Simulation summary

* cubic BeSe(110) with a cubic TlCl(110) overlayer: r2SCAN+rVV10 work of separation W_sep 0.64 J/m2, shortest interfacial contact distance 2.11 Å, dipole-induced potential shift at the interface -1.93 eV
* In0.25Al0.0625Ga0.6875P/AlAs0.625P0.375 on GaP0.9375Sb0.0625(001): HSE06 + spin-orbit coupling CBO (AlAs0.625P0.375 relative to In0.25Al0.0625Ga0.6875P) -0.423 eV, VBO (In0.25Al0.0625Ga0.6875P relative to AlAs0.625P0.375) 0.174 eV, calculated band gap of In0.25Al0.0625Ga0.6875P 2.094 eV, calculated band gap of AlAs0.625P0.375 1.845 eV
* Pm-3n Nb3Te(100) on P63mc GaN(11-20): r2SCAN+rVV10 shortest interfacial contact distance 1.96 Å, dipole-induced potential shift at the interface -0.85 eV
* rhombohedral ZnSnO3(11-20) deposited on monoclinic Zn2V2O7(111): r2SCAN+rVV10 with HSE06 band edges VBO (ZnSnO3 relative to Zn2V2O7) -0.53 eV, CBO (ZnSnO3 relative to Zn2V2O7) -0.84 eV
* ZnS/Zn0.875Mg0.125S on ZnS(001): HSE06 + spin-orbit coupling CBO (Zn0.875Mg0.125S relative to ZnS) -0.024 eV, VBO (ZnS relative to Zn0.875Mg0.125S) 0.107 eV, calculated band gap of ZnS 3.388 eV, calculated band gap of Zn0.875Mg0.125S 3.471 eV
* Pd2As on a Si(001) substrate: r2SCAN with HSE06 band edges (remark: this method failed its lab check) Schottky barrier height for electrons 0.59 eV, Schottky barrier height for holes 0.53 eV
* R-3m CdCN2(01-12) on Pnma NaMgF3(010): r2SCAN+rVV10 with HSE06 band edges VBO (CdCN2 relative to NaMgF3) 4.09 eV, CBO (CdCN2 relative to NaMgF3) -1.92 eV
* hexagonal BaNiO3(10-10) deposited on rhombohedral NaBiO3(0001): r2SCAN+rVV10 with HSE06 band edges VBO (BaNiO3 relative to NaBiO3) 1.22 eV, CBO (BaNiO3 relative to NaBiO3) 1.78 eV
* bilayer MgIn2Se4: r2SCAN+rVV10 out-of-plane interlayer force constant per unit area 39.8 GPa/nm, in-plane interlayer spring constant per unit area (k∥) 9.6 GPa/nm, interlayer gap d_gap (nucleus to nucleus) 3.142 Å
* PdCu3 on an AlGaN2(10-10) substrate: r2SCAN with HSE06 band edges (remark: this method failed its lab check) Schottky barrier height for electrons 2.13 eV, Schottky barrier height for holes 2.05 eV
* ZrC on an InGaAs2(110) substrate: r2SCAN meta-GGA interfacial energy 0.46 J/m2
* Pt(001)/ZrO2(001) (baddeleyite structure) stack: r2SCAN+rVV10 (remark: this method failed a lab check: a work of adhesion's change between two substrates) work of separation W_sep 1.50 J/m2, interfacial work of adhesion (bounded above by 2γ of the metal) 1.50 J/m2, contact angle 114 deg
* monoclinic BiVO4(010) with a cubic Nb(100) overlayer: r2SCAN+rVV10 (remark: this method failed a lab check: work of separation) work of separation W_sep 2.90 J/m2
* Sn in place of Si at the interface of C54-TiSi2(311) on Si(111), 1.3×10¹⁴ per cm²: HSE06 hybrid DFT (remark: an idealized interface; the same calculation in r2SCAN failed its lab check) change in the conduction-band Schottky barrier with dopant segregation (doped − undoped) -0.04 eV
* interface of Ge0.5625Si0.4375 with Si, (001) orientation, at the in-plane lattice constant of Si0.25Ge0.75: HSE06 + spin-orbit coupling CBO (Si relative to Ge0.5625Si0.4375) -0.501 eV, VBO (Ge0.5625Si0.4375 relative to Si) 0.274 eV, calculated band gap of Ge0.5625Si0.4375 0.855 eV, calculated band gap of Si 0.627 eV
* N in place of Si at the interface of Y3Si5(0001) on Si(111), 1.3×10¹⁴ per cm²: r2SCAN meta-GGA (remark: another sort of site lies lower; a lone dopant may differ; an idealized interface; this method failed its lab check) segregation energy from bulk Si -1.81 eV, E_seg (relative to bulk Y3Si5) -0.83 eV, partitioning energy (bulk Y3Si5 minus bulk Si) -0.98 eV, change in the conduction-band Schottky barrier with dopant segregation (doped − undoped) 0.00 eV